Calculated properties

Compound & Space group & Case & Theory & Remark & Log10 of the vacancies per host atom needed to trap half of the H (100 °C) & Log10 of the vacancies per host atom needed to trap half of the H (400 °C) & Log10 of the vacancies per host atom needed to trap half of the H (800 °C) \\
\hline
RuAl & Pm3̄m & H bound to the Ru vacancy & RPBE on rescaled r2SCAN geometries & not checked against measurements & -7.9 & -4.5 & -3.0 \\